crystal	space group	system	theory	remark	result
one rhodium atom on a suspended hexagonal BN single layer containing a double vacancy	-	where the adatom comes to rest	r²SCAN+rVV10	this method missed its lab check	distance from the sheet's mid-plane 0.83 Å
gas-phase reaction AlBr3 → AlBr2 + Br	-	-	PBE0-D3(BJ)	-	Al-Br distance to the leaving ligand in the reactant 2.225 Å; total Wiberg-Mayer bond order to the leaving ligand 1.03; relaxed force constant of the bond that breaks 229 N/m; Bader charge on the leaving ligand in the reactant -0.77 e; electronic dissociation energy to unrelaxed fragments 413 kJ/mol
D022 TaNi3	I4/mmm	r2SCAN structure	r2SCAN	-	mean Fermi velocity 5.13 ×10⁵ m/s
the aqueous reaction B(OH)2(NHBH2) + H2O → BH2(NH2) + B(OH)3	-	undissociated molecules at 1 mol/L in pure water, no explicit solvent	r²SCAN-D4/SMD//B3LYP-D4	checked against only a few measurements	Gibbs energy of reaction at 25 °C -48.3 kJ/mol
an O vacancy near the interface of amorphous ZrO2 on amorphous Al2O3	-	4.2 Å into the amorphous ZrO2 from interface 1, at a site bonded to 3 Zr	HSE06	one site in one model; the glass itself may hold the carrier; this method missed its lab check	vertical level above valence band of amorphous ZrO2 (charge -2 to -1) 4.04 eV; relaxation energy after the vertical transition (charge -2 to -1) 0.75 eV; mass-weighted displacement ΔQ between the charge states (-1/-2) 3.3 amu^½ Å
cubic Y₂O₃	Ia-3	Oᵢ center, energetically preferred configuration in each charge state	HSE06	not checked against measurements	transition level above the valence band top at a hydrostatic volume change of -1.5% (0/-2) 2.078 eV; transition level above the valence band top at a hydrostatic volume change of +1.5% (0/-2) 2.030 eV; transition level above the valence band top at -2% biaxial strain in the (001) plane in the most favourable orientation (0/-2) 2.095 eV; transition level above the valence band top at +2% biaxial strain in the (001) plane in the most favourable orientation (0/-2) 2.007 eV; transition level above the valence band top at -1% strain under uniaxial stress along [110] in the most favourable orientation (0/-2) 2.069 eV; transition level above the valence band top at +1% strain under uniaxial stress along [110] in the most favourable orientation (0/-2) 2.057 eV
non-crystalline Si₃N₄ with 4.3 surface NH₂ and 4.3 surface NH per square nanometer	-	H2 adsorbed on a full inhibitor layer of CF3COOH (bound by CF3COOH + NH2* → C2O2F3* + NH3; 3.4 per nm²), at a gas pressure of 10 Pa, in a 1.16 nm² simulation cell	transition-state theory on optB88-vdW//r²SCAN+rVV10	r2SCAN+rVV10 missed its lab check on layers' densities and losses; one patch of a glass that a learned potential made; the slab has a lower form	log10 of the equilibrium fractional coverage by the intact molecule, ignoring reactions (250 °C) -6.8
gas-phase formation of YHCl₂ and BH₂Cl from YCl₃ and BH₃ via ligand exchange	-	-	collision-limit rate theory on ωB97M-V//ωB97X-D3(BJ)	not checked against measurements; no saddle was found, and the real rate may be far lower; the pair may be trapped as a complex	log10 of an upper bound on the reaction probability per collision (100 °C, high-pressure limit) -16.9; log10 of an upper bound on the reaction probability per collision (200 °C, high-pressure limit) -13.0; log10 of an upper bound on the reaction probability per collision (300 °C, high-pressure limit) -10.4; log10 of an upper bound on the reaction probability per collision (400 °C, high-pressure limit) -8.7
pair of neutral Sc and Xe atoms in vacuum	-	lowest state found, E(AB) − E(A) − E(B)	scalar-relativistic ωB97M-V	not checked against measurements	interaction energy (0.25 Å apart) 11463.6 eV; interaction energy (0.3 Å apart) 7388.6 eV; interaction energy (0.35 Å apart) 4995.0 eV; interaction energy (0.4 Å apart) 3519.7 eV; interaction energy (0.45 Å apart) 2566.6 eV; interaction energy (0.5 Å apart) 1910.8 eV
the reaction Ir(cyclo[CCH2CH2CHCHCH2CH2CH])(EtCp)* → Ir(EtCp)* + cyclo[CCH2CH2CHCHCH2CH2CH]* on Ir(111)	-	-	optB88-vdW//rev-vdW-DF2	the same calculation in rev-vdW-DF2 missed its lab check; no saddle was found on the path	energy of the proposed path's top above the adsorbed reactant 1.33 eV
gaseous Rh(SiH3)2Cp	-	-	ωB97X-D3(BJ)	-	dipole moment 4.11 D
Ge-doped polar orthorhombic Hf₀.₅Zr₀.₅O₂ (Pca2₁) with Ge on 3.12% of cation sites	-	fully relaxed (zero stress), one Zr₁₆Hf₁₅GeO₆₄ SQS realization, single ferroelectric domain, Voigt axes 1 ∥ long lattice vector and 3 ∥ P counted from fluorite	r²SCAN+rVV10	not checked against measurements	piezoelectric constant d33 -2.3 pm/V; piezoelectric constant d31 -3.6 pm/V; piezoelectric constant d32 -2.3 pm/V; piezoelectric constant d15 -3.5 pm/V; piezoelectric constant d24 8.4 pm/V; piezoelectric constant d33,f of a clamped film (along c) -4.08 pm/V